Calculated properties

crystal	case	theory	result
first intermediate in the aqueous cleavage of the Sb-O bond of Sb(OH)2-OSb(OH)2 (a cluster model of the native oxide of a III-V compound of Sb) by acid hydrolysis with H3O⁺	3 further explicit waters, etchant at 1 mol/L, associative path; at this point: adduct	B3LYP-D4/C-PCM	Sb-O distance (bond to the leaving group) 2.012 Å
second transition state in the aqueous cleavage of the Sb-O bond of Sb(OH)2-OSb(OH)2 (a cluster model of the native oxide of a III-V compound of Sb) by acid hydrolysis with H3O⁺	3 further explicit waters, etchant at 1 mol/L, associative path; at this point: H transfer	B3LYP-D4/C-PCM	Sb-O distance (bond to the leaving group) 2.052 Å; magnitude of the imaginary frequency 521 cm-1
the first transition state in the aqueous cleavage of the Sb-O bond of Sb(OH)2-OSb(OH)2 (a cluster model of the native oxide of a III-V compound of Sb) by H2O2 (keeping its O-O bond)	3 further explicit waters, etchant at 1 mol/L, associative path; at this point: Sb-O forms and 2 H transfers	B3LYP-D4/C-PCM	Sb-O distance (bond to the leaving group) 2.094 Å; magnitude of the imaginary frequency 772 cm-1; Sb-O distance (forming bond) 2.429 Å; angle between the forming bond and the bond to the leaving group 84 degrees
first intermediate in the aqueous cleavage of the Sb-O bond of Sb(OH)2-OSb(OH)2 (a cluster model of the native oxide of a III-V compound of Sb) by HF2⁻	3 further explicit waters, etchant at 1 mol/L, associative path; at this point: adduct	B3LYP-D4/C-PCM	Sb-O distance (bond to the leaving group) 2.050 Å; Sb-F distance (new bond) 2.469 Å; angle between the new bond and the bond to the leaving group 81 degrees